Simulation summary

| crystal | case | functional | remark | ²⁹Si Fermi contact term [MHz] | A_dip(²⁹Si) (A∥ = A_iso + 2A_dip) [MHz] |
|---|---|---|---|---|---|
| Si (elemental silicon) | (C_i + Sb_Si) complex, charge +2, spin 1/2, about Cs symmetry, nucleus: Si with 1 C at 1.85 Å and 3 Si at 2.34 to 2.43 Å, 1.85 Å from the atom with the most spin | PBEsol on HSE06 geometries | another electronic state than HSE06's; the isotropic part lacks core polarization | 5.85 | -1.74 |